First-principles data

triclinic In2AlGa2As5 (P1, triclinic) | MACE-MPA-0 (machine-learned potential) | formation enthalpy: -0.32 eV/atom
orthorhombic Pt2Pd4Si3 (Amm2, orthorhombic) | SevenNet-l3i5 (machine-learned potential) | formation enthalpy: -0.71 eV/atom
cubic La3YAl4O12 (Im-3m, cubic) | MACE-MPA-0 (machine-learned potential) | formation enthalpy: -3.43 eV/atom
AgBiPCl (R3m) | PBEsol+D3 | formation enthalpy: -0.26 eV/atom
trigonal Sn3SeTe2 (P-3m1, trigonal) | DFT (LDA) (remark: doubtful: it includes the strain energy of another functional's geometry) | formation enthalpy: -0.29 eV/atom
monoclinic Zr8C3N5 (Cm, monoclinic) | DFT-r2SCAN (remark: doubtful: it includes the strain energy of another functional's geometry) | formation enthalpy: -1.65 eV/atom
trigonal Ge5Si2C (P3m1, trigonal) | DFT-PBE (remark: doubtful: it includes the strain energy of another functional's geometry) | formation enthalpy: 0.33 eV/atom
orthorhombic SnSi2GeO8 (Pmmm, orthorhombic) | MACE-MPA-0 (machine-learned potential) | formation enthalpy: -2.13 eV/atom
orthorhombic VCoAg (Imm2, orthorhombic) | DFT (LDA) (remark: doubtful: it includes the strain energy of another functional's geometry) | formation enthalpy: 0.19 eV/atom
HfSn3Si2Ge2O16 (Pmm2) | MACE-MPA-0 (machine-learned potential) | formation enthalpy: -2.19 eV/atom
hexagonal Hf3Sb (P63/mmc, hexagonal) | PET-OMAD-S (machine-learned potential) | formation enthalpy: -0.30 eV/atom
monoclinic Na6ZnGa2 (C2/m, monoclinic) | AM05 (remark: doubtful: it includes the strain energy of another functional's geometry) | formation enthalpy: 0.05 eV/atom
monoclinic Y2TaNbO8 (P2, monoclinic) | DFT-PBE | formation enthalpy: -3.29 eV/atom
orthorhombic Si5C3Sn2 (Imm2, orthorhombic) | PET-MAD-S 1.6 (machine-learned potential) | formation enthalpy: 0.75 eV/atom
wurtzite-derived zinc silicon nitride | PET-OMat-S (machine-learned potential) | formation enthalpy: -0.84 eV/atom
BiSbI6 (R3) | PBE+D3(BJ) | formation enthalpy: -0.73 eV/atom